Simulation summary

Dy2O3 (space group No. 206), Ar(i) defect by r2SCAN -> Bader charge of the Ar atom in charge state 0 -0.04 e, Bader charge of the Ar atom in charge state -1 -0.05 e